[r2SCAN meta-GGA] RbMn(CN)3 [P21/c, monoclinic]: electron effective mass m_n* (density of states) = 1.9 m₀, N_c at 300 K = 6.7e+19 cm⁻³, spacing of the two lowest conduction bands in the spin channel of the CBM = 0.00 eV, opposite-spin CB edge relative to the overall CB minimum = 2.25 eV, effective mass of a hole (m*_h) = 2.7 m₀, hole DOS mass m_dh = 1.6 m₀
[r2SCAN+rVV10] Na2CeCu2Te4 [C2/m, monoclinic]: rigidity modulus = 10.2 GPa, Young's modulus = 27.5 GPa, negative ratio of transverse to axial strain = 0.35, crystal density = 5.57 g/cm^3, bulk modulus = 27.8 GPa, universal anisotropic index = 1.9
[HSE06 hybrid DFT] K2ZrOsO6 [Fm-3m, cubic]: calculated E_g = 0.1 eV
[r2SCAN meta-GGA] GaAl2CrS6 [C2/c, monoclinic]: effective mass of electrons = 1.50 m₀
[r2SCAN meta-GGA] Ti5Al2Sn [I4/mcm]: DOS at the Fermi level (SOC included) = 0.77 per eV per atom
[HSE06 hybrid DFT] SrAlOsO6 [P312, trigonal]: calculated direct band gap = 1.56 eV
[r2SCAN meta-GGA] Ho3Pd4Ge4 [Immm, orthorhombic]: Im ε_inter at ħω = 3 eV = 16, Im ε_inter at ħω = 5 eV = 7.5
[r2SCAN meta-GGA] Sr2Ag6InGa [C2/m, monoclinic]: ε_1 at 633 nm = -10, imaginary dielectric function ε_2(633 nm) = 12